Crystal; Space group; Functional; Remark; Highest optical phonon frequency at Γ [cm-1]
NaAgBr6; No. 148; DFT (PBEsol); without LO-TO splitting; 205